Computed values

[r2SCAN+rVV10] 6-atom tungsten cluster supported on monolayer PtSe2 in the 1T phase (remark: this method missed its lab check; reactions weren't searched for, so a lower one may exist): energy of the configuration with broken surface bonds relative to the lowest-energy intact one = -10.30 eV
[DFT-PBEsol] cluster of 4 Co atoms on the clean β-Mo2N(001) surface (remark: the same calculation in r2SCAN+rVV10 missed its lab check; reactions weren't searched for, so a lower one may exist): energy of the configuration with broken surface bonds relative to the lowest-energy intact one = -0.32 eV